Within WC, HfScN2 (P4/mmm) (remark: doubtful: it includes the strain energy of another functional's geometry) is found to have an energy of mixing from HfN and ScN in the Fm-3m structure of -86.86 meV/atom.